Calculated properties

With rMS-RPBEl, we obtain for AsCTi2 (space group R-3m, No. 166) a density of states within about 0.4 eV of the Fermi level of 0.558 states/eV per atom.
Calculations on a neutral iodine-site vacancy (V_I) in CoITe (space group Pmmn, No. 59) (supercell size: 24 atoms, reference: pure elements) with r²SCAN+rVV10 yield a defect formation energy of 2.22 eV.